Calculated properties

With DFT-PBEsol, we obtain for the orthorhombic As₂In₃P (110) surface [C222₁] (slab thickness = 17.1 Å) an E_vac − E_VBM of 4.89 eV.